compound	system	functional	remark	result
amorphous La56Al44 oxide	-	r2SCAN meta-GGA	a learned potential made the glass	static dielectric constant 18.404
GeSe glass (atomic ratio Ge:Se = 16:84)	-	r2SCAN+rVV10	a learned potential made the glass	density 4.19 g/cm³
Ta–Lu–O glass (27.1 at.% Ta, 2 at.% Lu and 70.8 at.% O)	-	r2SCAN+rVV10	a learned potential made the glass	density 7.65 g/cm³
Al₂O₃ glass	Fe dopant on an Al site (Fe_Al), arithmetic mean over sites	HSE06 hybrid DFT	this method failed its lab check; a learned potential made the glass; often metastable	transition level above valence band (-1/-2) 5.87 eV; transition level below conduction band (-1/-2) -0.41 eV
SbS glass (atomic ratio Sb:S = 27:73)	-	r2SCAN+rVV10	a learned potential made the glass	harmonic heat capacity (100 K) 0.259 J/(g K); harmonic heat capacity (150 K) 0.326 J/(g K); harmonic heat capacity (200 K) 0.365 J/(g K); harmonic heat capacity (250 K) 0.388 J/(g K); harmonic heat capacity (300 K) 0.403 J/(g K); harmonic heat capacity (400 K) 0.419 J/(g K)
Ga–Zn–In–O glass (21.1 at.% Ga, 11.4 at.% Zn, 9.7 at.% In and 57.7 at.% O)	-	r2SCAN+rVV10	a learned potential made the glass	electronic dielectric constant 3.95; static dielectric constant 14.5
Ti–Nb–Bi–O glass (17.8 at.% Ti, 8.6 at.% Nb, 6.6 at.% Bi and 67 at.% O)	-	r2SCAN+rVV10	a learned potential made the glass	Cahill-Pohl minimum thermal conductivity at 300 K 0.89 W/(m K); Cahill-Pohl minimum thermal conductivity at high temperature 0.99 W/(m K); longitudinal speed of sound 4.73 km/s; transverse speed of sound 2.56 km/s
glassy CoNbTaB (atomic ratio Co:Nb:Ta:B = 72:9:8:11)	-	r2SCAN meta-GGA	a learned potential made the glass	density 9.673 g/cm³; mean coordination 12.27; mean bond length 2.530 Å; formation energy 0.020 eV/atom
Hf–Si–La–O glass (25.3 at.% Hf, 5.7 at.% Si, 2.7 at.% La and 66.2 at.% O)	-	r2SCAN meta-GGA	a learned potential made the glass	static dielectric constant 16.041
AsTeSe glass (atomic ratio As:Te:Se = 5:9:86)	-	r2SCAN+rVV10	a learned potential made the glass; this method failed its lab check; its conductivities tend to be low	Allen-Feldman thermal conductivity (600 K) 0.136 W/(m K)
amorphous LaAlO3	N on O's site, mean over sites	HSE06 hybrid DFT	this method missed its lab check; a learned potential made the glass; only 3 of 6 sites gave a value	vertical level above valence band (charge 0 to +1) -0.06 eV; vertical level below conduction band (charge 0 to +1) 5.31 eV
Ti–Nb–Si–O glass (15.4 at.% Ti, 11.6 at.% Nb, 4.4 at.% Si and 68.6 at.% O)	-	r2SCAN+rVV10	a learned potential made the glass	density 3.921 g/cm³; Young's modulus 92.575 GPa; mean coordination of the cations 5.302; mean bond length 1.909 Å; formation energy -3.056 eV/atom